First-principles data

SrAgCdF6 [C2] | r2SCAN | electron effective mass along a direction 8° from [101] 8.4 m₀ | effective mass of electrons along the crystallographic b axis 25 m₀
CsNbCl6 [C2/c] | r²SCAN+rVV10 | effective mass of electrons along the crystallographic b axis 4.4 m₀ | electron m* at 3° relative to the c axis 5.1 m₀ | electron mass in a direction 3° away from the perpendicular to the b–c plane 7.0 m₀
Rb2TiVS4 [Fddd] | r²SCAN+rVV10 | electron effective mass along a 1.2 m₀ | effective mass of electrons along the crystallographic b axis 2.5 m₀ | electron effective mass along the c axis 11 m₀
Sr2PtO3 [Immm] | r2SCAN | effective mass of electrons along the crystallographic b axis 0.14 m₀ | electron effective mass along a 8.4 m₀
SrBi2SnO6 [R3] | r2SCAN | electron effective mass in the ab plane 1.6 m₀ | electron effective mass along the c axis 0.84 m₀
RbNaPtCl6 [P312] | r²SCAN+rVV10 | electron effective mass in the ab plane 8.3 m₀ | electron effective mass along the c axis 4.9 m₀
PtSi3P2 [P1] | r2SCAN | m_e* at 43° from b 0.14 m₀ | effective mass of electrons at an angle of 36° to the normal of the ab plane 0.26 m₀ | effective mass of electrons (37° from the normal to the a–c plane) 1.6 m₀
BaPbSn [P3m1] | r2SCAN | electron effective mass in the ab plane 0.060 m₀ | electron effective mass along the c axis 0.40 m₀